Calculated properties

PET-OMat-S (machine-learned potential) run on bcc Fe (001) (space group Im-3m), 12.9 Å slab finished: surface energy σ = 2.67 J m-2; vs measured: Fe (Im-3m): mean surface energy 1.95 J/m² (in ultra high vacuum or helium)
LDA run on InAlNSb (space group P3m1), (11-20) surface, 7.8 Å film (remark: doubtful: it includes the strain energy of another functional's geometry) finished: surface energy σ = 0.31 J m-2
SevenNet-l3i5 (machine-learned potential) run on Rb2BrI (110) (space group P4/mmm), 10.6 Å slab finished: surface energy σ = 0.05 J m-2
EAM (force field) run on Co2Cu (110) (space group I4/mmm), 3.6 Å slab finished: surface energy σ = 1.95 J m-2
WC run on NiCu3 (010) (space group C2/m), 7.5 Å slab (remark: doubtful: it includes the strain energy of another functional's geometry) finished: surface energy σ = 2.10 J m-2
PBEsol run on NiIrGe (001) (space group P4/nmm), 12.2 Å slab finished: surface energy σ = 1.83 J m-2
WC run on TiSiC2 (11-20) (space group P3m1), 4.8 Å slab (remark: doubtful: it includes the strain energy of another functional's geometry) finished: surface energy σ = 2.38 J m-2
optB88-vdW run on MoFeP (010) (space group Pnma), 5.5 Å slab (remark: doubtful: it includes the strain energy of another functional's geometry) finished: surface energy σ = 3.03 J m-2
PBE run on h-TiAl2 (100), 3.9 Å slab finished: surface energy σ = 1.73 J m-2
PBE run on Pt2Mo-type VNi2 (001) (space group Immm), 11.3 Å slab (remark: doubtful: it includes the strain energy of another functional's geometry) finished: surface energy σ = 2.67 J m-2
PBEsol run on SrCaPt2Cd (010) (space group Imm2), 11.7 Å slab finished: surface energy σ = 1.01 J m-2
PBE run on Mg2ZnO3 (001) (space group Immm), 13.6 Å slab finished: surface energy σ = 1.99 J m-2
PET-MAD-S 1.6+D3(BJ) (machine-learned potential) run on InGaAl2N4 (010) (space group Cm), 4.9 Å slab finished: surface energy σ = 2.21 J m-2
PET-MAD-S 1.6 (machine-learned potential) run on WMo2N3 (11-20) (space group P-6m2), 7.1 Å slab finished: surface energy σ = 2.16 J m-2
PBEsol run on Zr2AlN MAX phase (10-10), 8.4 Å slab finished: surface energy σ = 2.34 J m-2
PET-OMat-S (machine-learned potential) run on HfTa2C3 (001) (space group I4/mmm), 13.5 Å slab finished: surface energy σ = 1.35 J m-2
PBEsol run on Ga2S3 (11-20) (space group R-3), 12.4 Å slab (remark: doubtful: it includes the strain energy of another functional's geometry) finished: surface energy σ = 0.16 J m-2
PBE run on CeCuBi (110) (space group F-43m), 4.8 Å slab finished: surface energy σ = 0.80 J m-2
SevenNet-l3i5 (machine-learned potential) run on Cs3HF2 (001) (space group Immm), 19.2 Å slab finished: surface energy σ = 0.22 J m-2
PBEsol run on B20 NiSi (001) (space group P213), 4.5 Å slab finished: surface energy σ = 1.19 J m-2
WC run on RuIr (space group P4/mmm), (110) surface, 7.7 Å film (remark: doubtful: it includes the strain energy of another functional's geometry) finished: surface energy σ = 3.41 J m-2
PBEsol run on Ge5SSe2Te2 (010) (space group Cm), 6.0 Å slab (remark: doubtful: the cell's symmetry or starting geometry may have kept it from a lower structure) finished: surface energy σ = 0.43 J m-2
AM05 run on HfTiSi4 (110) (space group F222), 4.2 Å slab (remark: doubtful: it includes the strain energy of another functional's geometry) finished: surface energy σ = 2.23 J m-2
PET-OMAD-S (machine-learned potential) run on TiN (001), 6.3 Å slab finished: surface energy σ = 1.36 J m-2